(110) HfZrCSi surface in P4/mmm, tetragonal, 5.0 Å thick layer
functional: r2SCAN
computed E_gap: 0.00 eV